First-principles data

| crystal | system | method | remark | nearest C neighbour distance from the Mg solute [angstrom] | nearest Co neighbour distance from the Mg solute [angstrom] | nearest Si neighbour distance from the Mg solute [angstrom] | Bader charge of solute Mg [e] | atomic volume of the Mg solute (Voronoi) [Å³] |
|---|---|---|---|---|---|---|---|---|
| Mg substituting for Si at the coincidence interface of Si-terminated CoSi₂(111) with two sheets of graphene | most stable site, solute coverage 1 atom/1.10 nm², coincidence of 3:7 surface cells, twist angle 10.9°, in-plane strain in graphene of 0.1% and 0.1% | r²SCAN+rVV10 | an idealized interface, with no sites tried inside the graphene | 2.53 | 2.62 | 3.17 | 1.52 | 21.3 |